[SCAN+rVV10] HfPt2S3Se3 [No. 8], ultrathin sheet, 3-layer stack (remark: doubtful): electron affinity = 5.21 eV
[r²SCAN+D3(BJ)] MgSn2O3 [Pmmn], sheet, 1 layer: electron affinity = 2.53 eV
[HISS+SOC] BaCdBiF [No. 129], (100) surface plane, slab thickness = 4.6 Å: electron affinity = 2.76 eV
[DFT (r2SCAN)] Mg2SeI2 [No. 164], ultrathin sheet, 3-layer stack: electron affinity = 3.28 eV